Calculated properties

Within ωB97M-V/SMD//B3LYP-D4, the aqueous cleavage of the In-O bond of In(OH)2(H2O)-OGa(OH)2(H2O) (a cluster model of an oxide of In, Ga, Zn or Sn, such as IGZO or ITO) by HF2⁻ (3 further explicit waters, etchant at 1 mol/L, a path on which the metal first binds the new group) (remark: this method missed its lab check; includes the metal's uptake of water; the metal may hold too few waters; forms with a further bridge, which can be much lower, were left out) is found to have an electronic energy of the reactant complex relative to the isolated reactants of -133.5 kJ mol⁻¹, an electronic energy of the first transition state relative to the separated reactants (In-F forms and In-O breaks) of -109.2 kJ/mol, an electronic energy change from the separated reactants to the first intermediate (metal bearing a new group other than water, bond still intact) of -153.7 kJ mol⁻¹, a ΔE‡_elec (separated reactants → TS2, In–F bond formation) of -118.9 kJ mol⁻¹, an Eel(INT2) − Eel(separated reactants) with the bond intact and a new non-H2O ligand on the metal of -161.1 kJ mol⁻¹ and an electronic energy of TS3 (In-O bond cleavage) relative to the separated reactants of -121.2 kJ mol⁻¹.
Within HSE06 ΔSCF on r2SCAN geometries, a phosphorus atom occupying a silicon lattice site neighboring a missing oxygen atom (P_Si–V_O) in α-quartz silica (charge +1, atom: P with 3 O at 1.55 to 1.56 Å and 1 Si at 2.42 Å, part of the defect) (remark: such values missed their lab check, which had only other elements) is found to have a P 2p core-level shift with respect to P_Si in the +1 charge state of -1.25 eV.
gaseous Sc(NH2) (name: amidoscandium) was studied in ωB97M-V//ωB97X-D3(BJ), where its spin multiplicity of the ground state equals 1.
Within HISS + transition-state theory with r2SCAN prefactors, V_O defect in amorphous In-Ga-Zn oxide, In/Ga/Zn = 1/3/6 (154-atom sample no. 7) (remark: a learned potential made the glass; not checked against measurements) is found to have a log10 D (cm²/s) at 100 °C, q = +2 of -29.9, a log10 D (cm²/s) at 200 °C, q = +2 of -24.0, a log10 D (cm²/s) at 300 °C, q = +2 of -20.1 and a log10 D (cm²/s) at 400 °C, q = +2 of -17.4.
A carbon atom occupying a silicon lattice site neighboring a phosphorus atom occupying a silicon lattice site (C_Si–P_Si) in beta-silicon nitride in P6_3/m (in its lowest form at each charge) was studied in DD-r2SCAN (remark: its two charges lie on unlike sites or axes; not checked against measurements), where its transition level ε(+1/0) measured from the VBM equals 3.51 eV, its pressure coefficient of the energy separation from the VBM up to the (+1/0) level equals 4 meV/GPa and its rate of change with pressure of EC − ET for the (+1/0) level equals 10 meV/GPa.
The reaction Ru(tmm)(CO)3 → Ru(tmm)(CO)2* + CO* (Ru(tmm)(CO)3 = tricarbonyl(trimethylenemethane)ruthenium) at a full inhibitor layer of trichloro(propyl)silane (bound by Si(nPr)Cl3 → SiC3H7Cl* + 2 Cl*; 1.3 per nm²) on clean ruthenium (0001) surface (1.57 nm² cell) was studied in r2SCAN+rVV10 (remark: the inhibitors move aside, over an unknown barrier), where its Bader net atomic charge of the reacting C at the saddle point equals 0.74 e.
Within TASK on r2SCAN geometries, Si3Ge (space group P-4m2) with 4.17% of the Si atoms replaced by B (1.5×10²¹ cm⁻³) (ordered alloy, periodic array of neutral dopants, site beside 4 Si, at the undoped r2SCAN lattice, site symmetry -42m, no spin-orbit coupling) (remark: not checked against measurements; another form is close in energy, and other methods may prefer it) is found to have a hole Fermi energy measured down from the top of the valence band of 0.479 eV and a depth of the Fermi level below the CBM of 1.127 eV.
A substitutional boron dopant neighboring an interstitial iron atom (B_Si–Fe_i) in silicon-I (charge 0, spin 3/2, about C3v symmetry, nucleus: Si with 1 B at 2.07 Å and 3 Si at 2.39 Å, 4.33 Å from the atom with the most spin) was studied in DFT-HSE06 (remark: the isotropic part lacks core polarization), where its ²⁹Si a_iso equals -15.3 MHz and its silicon-29 dipolar hyperfine coupling constant (A∥ − A_iso)/2 equals -0.89 MHz.
Within HSE06 ΔSCF on r2SCAN+rVV10 geometries, a C atom (in C5H5Mg; bonded to H and 2 C) of reacted MgCp2 (split into C5H5Mg (on O and Zn) and C5H5 (on In)) on InGaZnO4 (amorphous, bare surface) (coverage 0.86 per nm²) (remark: not checked against measurements; one small patch, and a learned potential made the glass; other products may be lower) is found to have a C 1s binding energy shift relative to C bonded to H, 2 C and Mg in gas-phase MgCp2 of -0.04 eV.
The 12 O atoms (those within 4 Å of the defect) at an O vacancy holding one H (charge +1; as H on metal; the missing O was bonded to 2 In and 1 Zn; nearest metals In at 2.1 Å, In at 2.1 Å, Zn at 2.2 Å, In at 3.2 Å and Zn at 3.2 Å) in amorphous In-Ga-Zn oxide (In:Ga:Zn = 5:1:3) was studied in DFT-r2SCAN (remark: not checked against measurements; a learned potential made the glass; without the cell's charged background, about 0.2 eV higher per unit of positive charge), where its initial-state contribution to the mean oxygen 1s binding-energy shift from the same atoms in the absence of the defect equals 0.07 eV.
Within rev-vdW-DF2, Ti(C2H5)Cl3* → TiCl3* + C2H5* on Al-terminated Al3Ti(110) is found to have a TS Ti···C distance (bond cleavage) of 3.73 Å, an absolute value of the transition-state imaginary frequency, frozen slab of 87 1/cm, a q_ads(TS), net Bader charge of -1.88 e and a zero-point energy correction to the forward activation energy of -0.06 eV.
Within DFT-PBEsol, antisite disorder in Al3Nb in I4/mmm (D022 structure, long-range order parameter 0.75, where 1 is ordered and 0 random) is found to have a closest Nb···Nb contact of 2.73 Å, a minimum interatomic distance r_min for Nb-Al pairs of 2.66 Å and a closest Al···Al contact of 2.66 Å.
A magnesium atom occupying a zirconium lattice site (Mg_Zr) in m-zirconia (charge -1, spin 1/2, about C1 symmetry, nucleus: O with 1 Mg at 2.18 Å and 2 Zr at 2.20 to 2.25 Å, with the most spin) was studied in PBEsol on HSE06 geometries (remark: this charge is never the stable one), where its a_iso(¹⁷O) equals -21.4 MHz, its ¹⁷O axial hyperfine parameter b with A∥ = a + 2b equals -90.2 MHz, its ¹⁷O quadrupolar coupling constant CQ equals -10.1 MHz and its spin density integrated over the atom's Voronoi cell equals 0.627 electrons.
Within r2SCAN+rVV10, the reaction O-H* + WF6 → O-WF5* + HF at a full inhibitor layer of acetic acid (bound by AcOH + OH* → C2H3O2* + H2O; 5.4 per nm²) on OH-terminated amorphous Al2O3 (7.2 OH nm⁻²) (1.11 nm² cell) (remark: an unconfirmed saddle; one patch of a glass that a learned potential made; the reference layer relaxed to a lower form; the slab has a lower form) is found to have a Bader net atomic charge of the reacting O at the saddle point of -1.27 e, a Bader net atomic charge of the reacting H at the saddle point of 0.70 e, a Bader net atomic charge of the reacting W at the saddle point of 3.39 e and a Bader net atomic charge of the reacting F at the saddle point of -0.71 e.
La on Hf's site in monoclinic HfO2 in P21/c (charge -1) was studied in DFT-HSE06, where its La–O distance (4th nearest O atom) equals 2.38 Å, its La–O stretching force constant for the 4th nearest O atom equals 3.7 eV/Å², its d(La–O) for the 5th–6th nearest O atoms equals 2.41 Å, its La–O stretching force constant for the 5th to 6th nearest O atoms equals 3.3 eV/Å², its La–O distance (7th nearest O atom) equals 2.42 Å and its La–O stretching force constant for the 7th nearest O atom equals 3.3 eV/Å².
A magnesium atom occupying a titanium lattice site (Mg_Ti) in cubic perovskite strontium titanate (with the pure elements as reservoirs) was studied in DFT-HSE06 (remark: a hybrid suits this metal reservoir poorly; not checked against measurements), where its formation energy ΔEf with the Fermi level at the center of the bandgap equals 4.22 eV, its most stable charge state with the Fermi level at midgap equals -2 e, its defect formation energy at the valence band maximum (q = 0) equals 6.47 eV and its defect formation energy at the valence band maximum (q = -2) equals 7.55 eV.
the gas-phase reaction BCl2(NiPr2) → BCl2 + NiPr2 was studied in r2SCAN-D4//PBE0-D3(BJ) (remark: not checked against measurements), where its bond dissociation enthalpy, ΔH_298 equals 465.6 kJ mol⁻¹.
Within a collision-limit estimate on ωB97M(2)//PBE0-D3(BJ), the gas-phase reaction As(iPr)3 → As(iPr)2 + iPr (remark: not checked against measurements) is found to have an upper bound on log10(k∞/s⁻¹) at 200 °C of -7.1, an upper bound on log10(k∞/s⁻¹) at 300 °C of -2.3 and an upper bound on log10(k∞/s⁻¹) at 400 °C of 1.1.
Within scalar-relativistic ωB97M-V, an isolated pair of neutral N and Ta atoms (lowest electronic state found, head-on collision, by centre-of-mass energy) (remark: not checked against measurements; lacks spin-orbit coupling, which matters here) is found to have a r_min(E = 1 eV) of 1.308 Å, a r_min(E = 3 eV) of 1.274 Å, a r_min(E = 10 eV) of 1.187 Å, a r_min(E = 30 eV) of 1.047 Å and a r_min(E = 100 eV) of 0.849 Å.
the reaction AlH3(N(CH3)3)* → AlH3* + N(CH3)3* on Al/Ni-terminated NiAl(110) precovered with 12.8 Al per nm² (0.94 nm² cell) was studied in optB88-vdW//rev-vdW-DF2 (remark: the same calculation in rev-vdW-DF2 missed its lab check on clean surfaces' barriers; only an estimate, as no saddle converged; the clean surface's value is doubtful), where its coverage-induced shift of the transition-state energy from its clean-surface value, both relative to the gas phase equals 0.49 eV.
the reaction Ni(Me-amd)2(g) → Ni(s) + HMe-amd(g) + CH3NC(CH3)NCH2(g) (HMe-amd: N,N'-dimethylacetamidine, Me-amd: N,N'-dimethylacetamidinate) was studied in RPBE//rev-vdW-DF2 (remark: this method missed its lab check, putting depositions too far uphill), where its ΔE_rxn (electronic) equals 0.01 eV, its free energy change of the reaction at 200 °C, 1 bar of each gas equals -0.81 eV, its free energy change of the reaction at 300 °C, 1 bar of each gas equals -0.97 eV and its free energy change of the reaction at 400 °C, 1 bar of each gas equals -1.12 eV.
Within r2SCAN-D4//PBE0-D3(BJ), the gas-phase reaction PbI2 → PbI + I (remark: spin-orbit coupling is treated only roughly) is found to have a bond dissociation enthalpy, ΔH_298 of 220.3 kJ mol⁻¹.
polar o-HfO2 (Pca21) with 12.5% Y on the cation sublattice in adjacent-site clusters and 3.12% compensating vacancies on the O sublattice (stress-free, Hf28Y4O62 cell) was studied in DFT-PBEsol (remark: not checked against measurements), where its VRH bulk modulus equals 205 GPa and its GH equals 88 GPa.
Within r2SCAN ΔSCF, a Zn atom (neighbours O at 1.94, 1.98, 2.05, 2.16 and 2.41 Å; nearest metal Zn at 2.81 Å) in amorphous indium-zinc oxide (1:5 In:Zn) (defect-free, quenched sample 2) (remark: not checked against measurements; a learned potential made the glass) is found to have a Zn 2p core-level shift (CLS) from the mean Zn binding energy in the pristine film of 0.15 eV.
Within scalar-relativistic r2SCAN, an isolated pair of neutral V and Y atoms (lowest electronic state found, spin-unrestricted) (remark: spin-contaminated, so the true ground state's may differ) is found to have an excess of α over β electrons at an interatomic distance of 2.2 Å of 4.
Within PBE0-D3(BJ)/SMD//B3LYP-D4, the aqueous cleavage of the Si-O bond of Si(OH)2-O in the ring Si(OH)2O(Si(OH)2O)3 (a cluster model of SiO2) by HF (3 further explicit waters, etchant at 1 mol/L, associative path) (remark: this method missed its lab check) is found to have a relative Gibbs energy of the pre-reactive complex (25 °C, separated reactants as zero) of -1.2 kJ mol⁻¹, a Gibbs energy of activation for TS1 measured from the separated reactants (Si-F formation and H transfer, 25 °C) of 54.0 kJ mol⁻¹, a relative free energy ΔG of the adduct IM1 at 25 °C (separated reactants taken as zero) of 16.3 kJ mol⁻¹, a relative free energy at 25 °C of the adduct formed as the second intermediate, with the sum of the isolated reactants set to zero of 32.9 kJ mol⁻¹, a relative Gibbs energy of intermediate 3 (adduct, 25 °C, separated reactants = 0) of 30.1 kJ mol⁻¹ and a ΔG‡ of TS4 (Si–O bond scission) measured from the separated reactants at 25 °C of 33.8 kJ mol⁻¹.
Within LC-ωPBE, a Sb_2O≡Ga• centre near the interface of Al2O3 on Ga-terminated GaSb(001) (0.2 Å into the GaSb from interface 1, the upper cation-terminated (001) face of GaSb against Al2O3, total charge 0, reaction: Ga• + H2 → Ga-H + H) (remark: one path at one site in one model; the released atom ends up bonded, not free; the products have a lower arrangement; not checked against measurements) is found to have a final-state energy, EFS, with the bare neutral dangling bond and H2 in the gas phase as the energy zero of 0.31 eV.
the gas-phase ion-pair formation e⁻ + CHFClBr → CHFCl⁺ + Br⁻ + e⁻ was studied in PBE0-D3(BJ)//ωB97X-D3(BJ) (remark: not checked against measurements), where its 0 K thermochemical threshold energy equals 7.92 eV.
Within ωB97M-V//ωB97X-D3(BJ), the gas-phase dissociation AlMe2I⁻ → AlMeI⁻ + CH3 (remark: not checked against measurements) is found to have a ΔE_diss(0 K) of 2.18 eV.
the gas-phase dissociation Ge(OH)(dmap) → Ge(OH) + dmap (dmap: 1-dimethylamino-2-propoxo) was studied in ωB97M-V//ωB97X-D3(BJ) (remark: not checked against measurements), where its bond cleavage energy at 0 K equals 4.45 eV.
one Cu atom on free-standing monolayer 1T-ZrS2 with two S vacancies, one in each face and as close as they can be was studied in HSE06+rVV10 on r2SCAN+rVV10 geometries (remark: the same calculation in r2SCAN+rVV10 missed its lab check; the empty opening is metastable), where its E_ads at the most favorable site, referenced to the isolated atom, positive for binding equals 3.26 eV, its relative energy of the permeation transition state (reference: isolated atom) equals -2.27 eV, its energy relative to an adatom on the pristine sheet at its deepest site equals -0.56 eV and its transition-state energy for passing through the sheet, relative to an adatom on the pristine sheet equals 0.43 eV.
Within DFT (LDA), a bilayer of α-In2Se3 (fourfold side down) on α-In2Se3 (fourfold side up) sliding from AcBbA BcCaB to AcBbA CaAbC stacking (sites lettered from the bottom, anions in capitals) (remark: not checked against measurements) is found to have a second-order 2D elastic constant C11 of a single sheet of 71.7 N/m and a second-order 2D elastic constant C12 of a single sheet of 30.3 N/m.